{"formula": "Sc4Ru2ZnSn", "sg": "R-3m", "xc": "r2SCAN", "mean imaginary part of the interband dielectric function from 800 to 2500 nm": 33}
{"formula": "Mn2CaC2", "sg": "Fddd", "xc": "r2SCAN", "mean imaginary part of the interband dielectric function from 800 to 2500 nm": 19}
{"formula": "CaLa2SiN", "sg": "P4/mmm", "xc": "r2SCAN", "mean imaginary part of the interband dielectric function from 800 to 2500 nm": 9.4}
{"formula": "RhRu3Hf4", "sg": "Pmmm", "xc": "r2SCAN", "mean imaginary part of the interband dielectric function from 800 to 2500 nm": 28}
{"formula": "Ni2Ti3Si3", "sg": "Cmcm", "xc": "r2SCAN", "mean imaginary part of the interband dielectric function from 800 to 2500 nm": 34}
{"formula": "B2 TlTb", "xc": "r2SCAN", "mean imaginary part of the interband dielectric function from 800 to 2500 nm": 37}
{"formula": "Ca3AgGe3", "sg": "C2/m", "xc": "r2SCAN", "mean imaginary part of the interband dielectric function from 800 to 2500 nm": 9.7}
{"formula": "Rh2Se", "sg": "Cmcm", "xc": "r²SCAN+rVV10", "mean imaginary part of the interband dielectric function from 800 to 2500 nm": 38}
{"formula": "Al6AgLa2Si4", "sg": "R-3m", "xc": "r2SCAN", "mean imaginary part of the interband dielectric function from 800 to 2500 nm": 18}
{"formula": "AuMg2Sc", "sg": "P4mm", "xc": "r2SCAN", "mean imaginary part of the interband dielectric function from 800 to 2500 nm": 36}
{"formula": "AlTaTiC", "sg": "P-3m1", "xc": "r2SCAN", "mean imaginary part of the interband dielectric function from 800 to 2500 nm": 31}
{"formula": "Cu5SnAs", "sg": "P4/mmm", "xc": "r2SCAN", "mean imaginary part of the interband dielectric function from 800 to 2500 nm": 28}
{"formula": "Ga2Cu2Hf", "sg": "P4/nmm", "xc": "r2SCAN", "mean imaginary part of the interband dielectric function from 800 to 2500 nm": 34}
{"formula": "Zr4GaC2P", "sg": "P-6m2", "xc": "r2SCAN", "mean imaginary part of the interband dielectric function from 800 to 2500 nm": 19}
{"formula": "PtNiTi2", "sg": "Pmmn", "xc": "r2SCAN", "mean imaginary part of the interband dielectric function from 800 to 2500 nm": 46}
{"formula": "Hf2WAl", "sg": "P4/mmm", "xc": "r2SCAN", "mean imaginary part of the interband dielectric function from 800 to 2500 nm": 20}